elementary step CH$_3$CH$_2$I* + * → C$_2$H$_5$* + I* on Ru(0001) by r2SCAN+rVV10//rev-vdW-DF2 (remark: not checked against measurements) -> energy change of the surface reaction, each species adsorbed on its own -1.84 eV
the reaction SiO* → O* + Si* on Mo(111) by optB88-vdW//rev-vdW-DF2 (remark: not checked against measurements) -> energy change of the surface reaction, each species adsorbed on its own -0.37 eV